Simulation summary

Q: What does ωB97M-V//ωB97X-D3(BJ) give for the gas-phase reaction MoH2Cp2 + Si(OH)(NH2)3 → MoH2(OSi(NH2)3)Cp + CpH (second reactant: a molecular model of a silanol on nitride; surface modeled: silicon nitride) (remark: not checked against measurements)?
A: The 298 K activation enthalpy for the singlet channel measured from the separated-reactant asymptote is 165.8 kJ/mol.

Task: estimate the PW6B95-D3(BJ)//ωB97X-D3(BJ) result for the gas-phase reaction MoF6 + SiH(NH2)3 → MoHF5 + SiF(NH2)3 (second reactant: a molecular model of a hydride on nitride; surface modeled: silicon nitride) (remark: not checked against measurements).
Answer: 298 K activation enthalpy for the singlet channel measured from the separated-reactant asymptote 15.6 kJ/mol

Q: What does ωB97M-V//PBE0-D3(BJ) give for the gas-phase reaction vtms → Si(CH2)(CH3)2 + C2H4 (vtms: vinyltrimethylsilane, SiC5H12) (remark: this method missed its lab check on main-group barriers)?
A: The activation enthalpy at 298 K (one step) is 356.5 kJ/mol.

Task: estimate the CCSD(T)//ωB97X-D3(BJ) result for the gas-phase silylation AlF3 + Si2H6 → Al(SiH3)F2 + SiH3F (remark: not checked against measurements).
Answer: 298 K activation enthalpy for the singlet channel measured from the separated-reactant asymptote 84.9 kJ/mol

Task: estimate the CCSD(T)//PBE0-D3(BJ) result for the gas-phase reaction Ge(nBu)Cl3 → GeHCl3 + C4H8 (C4H8: 1-butene) (remark: not checked against measurements).
Answer: enthalpy of activation at 298 K (one step) 331.4 kJ/mol

Task: estimate the r2SCAN-D4//PBE0-D3(BJ) result for the gas-phase reaction Ti(MeCp)(OiPr)3 → Ti(MeCp)H(OiPr)2 + Me2CO (remark: not checked against measurements).
Answer: enthalpy of activation at 298 K (one step) 203.3 kJ/mol

Task: estimate the PW6B95-D3(BJ)//ωB97X-D3(BJ) result for the gas-phase reaction MoOCl4 + SiF(OH)(OSiH3)2 → MoO(OSiF(OSiH3)2)Cl3 + HCl (second reactant: a molecular model of a silanol beside a fluoride; surface modeled: silica) (remark: not checked against measurements).
Answer: 298 K activation enthalpy for the singlet channel measured from the separated-reactant asymptote 4.1 kJ/mol

Task: estimate the ωB97M(2)//PBE0-D3(BJ) result for the gas-phase reaction HfH4 + H2O → HfH3(OH) + H2 (remark: not checked against measurements; the reactants first form a complex; the barrier from the reactants' complex may be much higher).
Answer: ΔH‡ (298 K), one step, relative to separated reactants -55.9 kJ/mol

Task: estimate the ωB97M(2)//PBE0-D3(BJ) result for the gas-phase reaction Al(C2H5)Cl2 → AlHCl2 + C2H4 (remark: the same calculation in ωB97M-V missed its lab check on main-group barriers).
Answer: activation enthalpy at 298 K (one step) 159.7 kJ/mol

Task: estimate the CCSD(T)//PBE0-D3(BJ) result for the gas-phase reaction Nb(OEt)5 → Nb(OH)(OEt)4 + C2H4 (remark: not checked against measurements).
Answer: enthalpy of activation at 298 K (one step) 259.1 kJ/mol

Task: estimate the ωB97M-V//PBE0-D3(BJ) result for the gas-phase reaction BiH2(OEt) → BiH3 + MeCHO (remark: not checked against measurements).
Answer: enthalpy of activation at 298 K (one step) 201.3 kJ/mol, single-step Gibbs free energy barrier at 298 K and 1 bar 201 kJ/mol, single-step Gibbs free energy barrier at 500 K and 1 bar 201 kJ/mol and single-step Gibbs free energy barrier at 700 K and 1 bar 200 kJ/mol

Task: estimate the ωB97M-V//ωB97X-D3(BJ) result for the vapor-phase conversion of Ga(CH₃)₃ and SiH₂I₂ into Ga(CH₃)₂I and SiH₂ICH₃ by exchange of ligands (remark: not checked against measurements).
Answer: 298 K activation enthalpy for the singlet channel measured from the separated-reactant asymptote 87.2 kJ/mol

Q: What does PW6B95-D3(BJ)//ωB97X-D3(BJ) give for the gas-phase ligand exchange via proton transfer NbF₅ + (CH₃)₃CNH₂ → Nb((CH₃)₃CNH)F₄ + HF (remark: the same calculation in ωB97M-V missed its lab check on activation energies; the saddle lies below the separated products)?
A: The 298 K activation enthalpy for the singlet channel measured from the separated-reactant asymptote is 31.5 kJ/mol.

Task: estimate the ωB97M(2)//PBE0-D3(BJ) result for the gas-phase reaction AsEt3 + NH3 → AsEt2(NH2) + C2H6 (remark: not checked against measurements; the barrier from the reactants' complex may be much higher).
Answer: ΔH‡ (298 K), one step, relative to separated reactants 265.4 kJ/mol

Q: What does ωB97M-V//PBE0-D3(BJ) give for the gas-phase reaction MoEt6 → MoHEt5 + C2H4 (remark: not checked against measurements)?
A: The enthalpy of activation at 298 K (one step) is 80.0 kJ/mol, the single-step Gibbs free energy barrier at 298 K and 1 bar is 79 kJ/mol, the single-step Gibbs free energy barrier at 500 K and 1 bar is 77 kJ/mol and the single-step Gibbs free energy barrier at 700 K and 1 bar is 75 kJ/mol.

Q: What does PBE0-D3(BJ) give for the gas-phase reaction SiCl3OCH(CH2N(CH3)2)(CH3) → CH3N(CH3)CH2C(CH3)O + SiHCl3 (remark: the same calculation in ωB97M-V missed its lab check on main-group barriers)?
A: The activation enthalpy at 298 K (one step) is 239.0 kJ/mol and the ΔS‡ at 298 K and 1 bar for one step is -20 J/(mol K).

Q: What does ωB97M(2)//PBE0-D3(BJ) give for the gas-phase reaction SiBr3CH3 → SiBr2CH2 + HBr (remark: the same calculation in ωB97M-V missed its lab check on main-group barriers)?
A: The activation enthalpy at 298 K (one step) is 334.6 kJ/mol.

Task: estimate the PW6B95-D3(BJ)//ωB97X-D3(BJ) result for the gas-phase addition of Si₂H₆ to MoO₂Br₂ to form MoO(SiH₃O)(SiH₃)Br₂ (remark: not checked against measurements).
Answer: 298 K activation enthalpy for the singlet channel measured from the separated-reactant asymptote 118.2 kJ/mol

Task: estimate the PW6B95-D3(BJ)//ωB97X-D3(BJ) result for the bimolecular oxidative-addition reaction between RhCl(PF₃)₂(g) and CH₃CH₂I(g) producing Rh(C₂H₅)ClI(PF₃)₂(g) (remark: the same calculation in ωB97M-V missed its lab check on activation energies; backside and radical paths weren't searched).
Answer: 298 K activation enthalpy for the singlet channel measured from the separated-reactant asymptote -9.3 kJ/mol

Q: What does r2SCAN-D4//PBE0-D3(BJ) give for the gas-phase reaction Co(EtCp)2 → Co + [CH3][CH2][C]1[CH][CH][CH]([CH]2[CH][CH][CH][C]2[CH2][CH3])[CH]1 (remark: the same calculation in ωB97M-V missed its lab check on main-group barriers; the saddle lies below the separated products; a ground state's spin is unsure; a bond opens before this saddle, over an unknown barrier; the products need a change of spin)?
A: The activation enthalpy at 298 K (one step) is 268.4 kJ/mol.

Q: What does ωB97M(2)//PBE0-D3(BJ) give for the gas-phase reaction ZrCl3(OEt) → ZrHCl3 + MeCHO (remark: not checked against measurements; the saddle lies below the separated products)?
A: The enthalpy of activation at 298 K (one step) is 216.7 kJ/mol.

Q: What does ωB97M-V//PBE0-D3(BJ) give for the gas-phase reaction SiH3(NEt2) + H2O → SiH3(OH) + HNEt2 (remark: not checked against measurements; the barrier from the reactants' complex may be much higher)?
A: The ΔH‡ (298 K), one step, relative to separated reactants is 62.5 kJ/mol, the Gibbs free energy of activation at 298 K and 1 bar (one step, relative to separated reactants) is 113 kJ/mol, the Gibbs free energy of activation at 500 K and 1 bar (one step, relative to separated reactants) is 147 kJ/mol and the Gibbs free energy of activation at 700 K and 1 bar (one step, relative to separated reactants) is 180 kJ/mol.

Q: What does PW6B95-D3(BJ)//ωB97X-D3(BJ) give for the gas-phase reaction MoH2Cp2 + C6H5OH → MoH(OC6H5)Cp2 + H2 (second reactant: a molecular model of a phenolic hydroxyl; surface modeled: an oxidised carbon mask, or a resist) (remark: not checked against measurements)?
A: The 298 K activation enthalpy for the singlet channel measured from the separated-reactant asymptote is 159.7 kJ/mol.

Q: What does PBE0-D3(BJ)//ωB97X-D3(BJ) give for the gas-phase abstraction MoH2Cp2 + CH3 → MoHCp2 + CH4 (remark: the same calculation in ωB97M-V missed its lab check on activation energies)?
A: The H(TS) − H(separated reactants) at 298 K on the doublet (S = 1/2) surface is -0.9 kJ/mol.